TlS2IO8 (C2/m) | r2SCAN meta-GGA | mean Bader charge (Tl) 0.90 e | mean Bader charge (S) 4.00 e | mean Bader charge (I) 1.74 e | mean Bader charge (O) -1.33 e
AgPSe3F6 (C2/m) | r2SCAN+rVV10 | mean electron effective mass 2.10 electron masses
cubic ScRhCuIn (No. 216) | r2SCAN meta-GGA | interband ε2 (3 eV) 15 | interband ε2 (5 eV) 6.2
CsPuBS4 (P-1) | r2SCAN meta-GGA | electron density of states mass 15 m_e | effective density of conduction states at 300 K 1.4e+21 per cm³ | distance to the next conduction band of its spin 0.02 eV | hole mass 1.3 m_e | hole density of states mass 2.6 m_e | effective density of valence states at 300 K 1e+20 per cm³
tetragonal Mn2CrAl (No. 123) | r2SCAN meta-GGA | reflectance (450 nm) 48 % | reflectance (550 nm) 47 % | reflectance (633 nm) 47 % | reflectance (650 nm) 47 %
trigonal Sr3Fe2TeO9 (No. 165) | r2SCAN+U | mean electron effective mass 4.00 electron masses
rhombohedral HoInSe2 (No. 166) | r2SCAN+rVV10 | hole mass (in the ab plane) 0.40 m_e | hole mass (along c) 0.12 m_e
monoclinic ZrTi4N (No. 15) | r2SCAN meta-GGA | elastic constant (C46) -2.9 GPa
rhombohedral MgCo3Si7 (No. 167) | r2SCAN meta-GGA | interband ε2 (0.5 eV) 20 | interband ε2 (0.75 eV) 10 | interband ε2 (1 eV) 13 | interband ε2 (1.25 eV) 23 | interband ε2 (1.5 eV) 22 | interband ε2 (2 eV) 21
Rb3Ba2NpSe6 (C2/m) | HSE06 hybrid DFT | calculated least direct gap 1.17 eV
trigonal Ba3ZnU2O9 (No. 164) | r2SCAN+U | volume 16 Å³ per atom
Pd12Cu3Al (P4/mmm) | r2SCAN meta-GGA | permittivity at 633 nm (ε1) -13 | permittivity at 633 nm (ε2) 18
orthorhombic NpNiSn (No. 62) | r2SCAN meta-GGA | largest spin moment within a sphere 3.65 μB | mean spin splitting in the top 1 eV of filled states 0.029 eV | mean spin splitting in the bottom 1 eV of empty states 0.046 eV | largest spin polarisation of a current 13 % | best other order less best altermagnet -1.7 meV per magnetic atom
orthorhombic Cs2GaSb2 (No. 62) | r2SCAN+rVV10 shifted to the HSE06 gap | refractive index at long wavelengths 2.70 | electronic permittivity 7.31 | refractive index at 589 nm 3.09 | birefringence at long wavelengths 0.830 | birefringence at 589 nm 0.941 | onset of direct absorption at 1 per μm 1.53 eV
tetragonal NbIr2Pt (No. 123) | r2SCAN meta-GGA | states at the Fermi level 0.58 per eV per atom
orthorhombic VRuP2 (No. 26) | r2SCAN meta-GGA | electrons per atom (filled shells, V 3d) 4.0 | band centre from the Fermi level (filled shells, V 3d) -2.27 eV | electrons per atom (filled shells, Ru 4d) 7.3 | band centre from the Fermi level (filled shells, Ru 4d) -3.33 eV | electrons per atom (filled shells, P 3p) 3.5 | band centre from the Fermi level (filled shells, P 3p) -4.72 eV